According to DD-PBE0 on HSE06 geometries, a Cr-for-Si substitution (Cr_Si) in 4H-SiC (4H polytype, charge 0, spin 1, on the quasi-cubic site of Si, about C3v symmetry, nucleus: C with 4 Si at 1.89 to 1.90 Å, 3.11 Å from the atom with the most spin) has an isotropic ¹³C hyperfine coupling a of -0.53 MHz, an axial ¹³C hyperfine coupling b (A∥ = a + 2b) of 0.86 MHz and a net spin on the atom (in its Voronoi cell) of -0.006 electrons.

According to r2SCAN on HSE06 geometries, a B-vacancy complex (B_C–V_C) in C (Fd3̄m, #227) (charge 0, spin 1/2, about Cs symmetry, nucleus: C with 4 C at 1.50 to 1.56 Å, 1.5 Å from the atom with the most spin, mean of 2 alike) (remark: may be spin-contaminated; in a test radical the isotropic part was over 25% off the all-electron value) has an isotropic ¹³C hyperfine coupling a of -15.6 MHz and an axial ¹³C hyperfine coupling b (A∥ = a + 2b) of 1.18 MHz.